formula & space group & case & theory & remark & result \\
\hline
Y₂CN₂O₂ (112̄0) surface & P3̄m1, no. 164 & 7.4 Å film & optB86b-vdW & - & E_vac − E_VBM 4.85 eV \\
Li6Zn5Sn & Immm & - & r²SCAN & - & near-Fermi-level density of states (DOS, window half-width ≈ 0.4 eV) 0.248 states/eV per atom; modulus of rigidity (Hill average) 27.13 GPa; isotropic Young's modulus in the Voigt–Reuss–Hill (VRH) scheme 65.90 GPa; Γ-point frequency of the computational cell's topmost phonon branch 399.3 cm^-1; Hill-averaged Poisson ratio 0.214; polycrystalline longitudinal elastic wave velocity v_l 4.104 km s⁻¹ \\
CuAuZr & - & slab model of the (100) surface, about 8 Å thick, with Pt for the outermost Au & HSE06 & doubtful & workfunction 3.96 eV \\
ZnCo₄ (100) surface & I4/m, no. 87 & 8.3 Å film & HSE06 & doubtful: the cells may be in different spin or electronic states, so their differences needn't come from the stated change & magnetic moment per atom 1.51 μ_B/atom \\
Ru₆WTi₄Ta & Imm2, no. 44 & - & r2SCAN+rVV10+SOC & - & near-Fermi-level density of states (DOS, window half-width ≈ 0.4 eV) 0.759 states/eV per atom \\
Ag₂Pd₉Mo & P4/mmm, no. 123 & - & HSE06 & - & near-Fermi-level density of states (DOS, window half-width ≈ 0.4 eV) 0.599 states/eV per atom \\
BaZnSi & P63/mmc & Ga substituting for Si, 12.5% Ga & r²SCAN & - & lattice parameter a 4.356 angstrom; c 9.906 angstrom; average nearest-neighbor distance at the 3-coordinate dopant site 2.554 angstrom; change in cell volume per atom 0.861 % \\
Nb5BSi3 & P63/mcm & Al substituting for B, 1 in 4 & OFR2 & doubtful: it includes the strain energy of another functional's geometry & substitutional energy 2.34 eV \\
VTi₄Ge₃ (100) surface & I4/mcm, no. 140 & 9.9 Å film & PBEsol & - & near-Fermi-level density of states (DOS, window half-width ≈ 0.2 eV) 1.020 states/eV per atom; spin polarization around the Fermi energy 1.12 %; largest local spin magnetic moment μ_spin 0.728 μ_B \\
CsH₆AsC₂Se₂ & C2/c, no. 15 & point defect Si_As, 1 in 4 & GW (G₀W₀@r2SCAN) & - & theoretical electronic gap between occupied and empty levels 2.893 eV \\
Pt7Ag5 & C2/m & - & MACE-MPA-0 (machine-learned potential) & without LO-TO splitting & highest Γ-point phonon frequency 190 cm^-1 \\
Zr₈Ti & P6/mmm, no. 191 & - & OFR2 & - & E_form 0.02 eV/atom \\
ZnCu₇ & Fm3̄m, no. 225 & - & r²SCAN & - & near-Fermi-level density of states (DOS, window half-width ≈ 0.4 eV) 0.278 states/eV per atom \\
LaMgNS & Pmc2₁, no. 26 & - & HSE06 & - & theoretical band gap E_g 0.87 eV \\
Ba4Ag2O & P21/m & (100) surface, 14.6 Å film & r2SCAN+rVV10 & - & near-Fermi-level density of states (DOS, window half-width ≈ 0.2 eV) 0.698 states/eV per atom \\
NbFe2In & Fm-3m & neutral In-on-Fe antisite, 32-atom cell & r²SCAN & - & spin polarization around the Fermi energy -51.02 %; M_tot per cell 26.68 μ_B; largest local spin magnetic moment μ_spin 2.279 μ_B \\
SnHgSr (112̄0) surface & P6₃mc, no. 186 & 4.9 Å film & HSE06 & - & E_vac − E_CBM 2.86 eV \\
W₅V₂C₂N₅ & P3m1, no. 156 & point defect Mo_W (site 4 of 5), 6.67% Mo & r²SCAN & - & near-Fermi-level density of states (DOS, window half-width ≈ 0.4 eV) 0.320 states/eV per atom \\
Cu₂BeBr₄ & I4̄2m, no. 121 & point defect S_Br, 1 in 20 & r2SCAN+rVV10 & - & M_tot per cell 1 μ_B; largest local spin magnetic moment μ_spin 0.212 μ_B \\
HfSiC₂ & P4̄m2, no. 115 & neutral point defect V_Hf, 32-atom cell & SOGGA11 & - & theoretical largest energy gap near the Fermi level 0.729 eV; theoretical electronic gap between occupied and empty levels 0.729 eV \\
Sn₂Ni₈Sb & Immm, no. 71 & neutral point defect V_Ni (10-fold site), 33-atom cell & r²SCAN & - & near-Fermi-level density of states (DOS, window half-width ≈ 0.4 eV) 0.764 states/eV per atom \\
In₅Ag & - & slab model of the (110) surface, about 9 Å thick, with Zn for the outermost In & HSE06 & - & workfunction 3.99 eV \\
MoW₂NbTa₂ & I4mm, no. 107 & - & r²SCAN & - & volume 16.8 A^3/atom \\
Au₂CsF₇ (001) surface & C2/c, no. 15 & 6.3 Å film & r²SCAN & - & E_vac − E_CBM 5.61 eV \\